Computed values

| formula | symmetry | case | theory | result |
|---|---|---|---|---|
| MoCoGe | - | (001) film, about 14 Å thick (on the ordered crystal's own axes), with Zr for the outermost Mo | PBEsol | DOS near EF (about ±0.2 eV) 1.042 states/eV per atom; near-EF spin polarization 2.84 %; maximum site-projected spin moment 0.248 Bohr magnetons |
| (11-20) trigonal CaAu₂AgAl₂ surface | No. 164 | 8.9 Å film | PBEsol | DOS near EF (about ±0.2 eV) 0.398 states/eV per atom |
| (0001) hexagonal CoAl₃ surface | No. 194 | 7.5 Å film | LDA | DOS near EF (about ±0.2 eV) 0.598 states/eV per atom |
| (110) tetragonal HfZrTi₂N₄ surface | No. 99 | 4.4 Å film | HSE06 | DOS near EF (about ±0.2 eV) 0.366 states/eV per atom |